First-principles data

[PBEsol ΔSCF on r2SCAN+rVV10 geometries] bare β-Ga2O3(010), surface Ga atom (bonded to 3 O, and to O of the adsorbate; 0.2 Å below the adsorbate-free surface's top heavy atom) beside intact adsorbed hexafluoroacetylacetone (enol), coverage 0.73 per nm² (remark: its lab check passed, but had no case like this; the surface is metastable, as it has a lower form; its calibration, in a metal, may not carry over; at best metastable, as a reacted form is lower; a bond of the surface opens): core-level Ga 2p3/2 binding energy (from the vacuum level of the adsorbate-free surface, calibrated to one measured line) = 1122.98 eV